First-principles data

HSE06 + SOC run on Sb2TeS2 [R-3m, no. 166] finished: S (undoped, 600 K) = -363 μV K⁻¹, S (undoped, 900 K) = -225 μV K⁻¹
HSE06 + SOC run on Sn2Ba [P-3m1, no. 164] finished: S (undoped, 300 K) = 67 μV K⁻¹, S (undoped, 600 K) = 29 μV K⁻¹, S (undoped, 900 K) = -1 μV K⁻¹
r2SCAN + SOC run on tin tungstate [Pnna, no. 52] (remark: The undoped crystal's own electrons and holes change the coefficient by 10 μV/K or more up to 10¹⁸ per cm³ at 900 K, and the second set's often at heavier doping and lower temperature too. Those values hang on the gap, and on giving electrons and holes the same relaxation time. r2SCAN usually makes a gap too narrow. HSE06 gives these bands a gap of 2.05 eV) finished: S (undoped, 900 K) = -248 μV K⁻¹
r2SCAN + SOC run on thallium(I) oxide [R-3m, no. 166] (remark: The undoped crystal's own electrons and holes change the coefficient by 10 μV/K or more up to 10¹⁸ per cm³ at 600 K and up to 10¹⁹ at 900 K, and the second set's often at heavier doping and lower temperature too. Those values, of which some even have their sign reversed, hang on the gap, and on giving electrons and holes the same relaxation time. r2SCAN usually makes a gap too narrow. HSE06 gives these bands a gap of 0.89 eV) finished: intrinsic Seebeck coefficient along the a axis at 600 K = -355 μV K⁻¹, intrinsic Seebeck coefficient along the a axis at 900 K = -274 μV K⁻¹, Seebeck coefficient S_c of the undoped material at 600 K = 106 μV K⁻¹, Seebeck coefficient S_c of the undoped material at 900 K = 122 μV K⁻¹